Simulation summary

| Formula | Symmetry | Theory | Result |
|---|---|---|---|
| Ca2RhCuGa | Imm2, #44 | DFT-PBEsol | near-Fermi-level density of states (DOS, window half-width ≈ 0.2 eV) 0.508 states/eV per atom; shear modulus (VRH average) 30.27 GPa; Young's modulus (Voigt–Reuss–Hill average) 79.06 GPa; Poisson's ratio (Hill) 0.306; aggregate compressional wave velocity VP 4.539 km s⁻¹; polycrystalline transverse sound velocity 2.401 km s⁻¹ |
| C38-type MnGeAl | - | DFT-PBEsol | near-Fermi-level density of states (DOS, window half-width ≈ 0.2 eV) 0.566 states/eV per atom |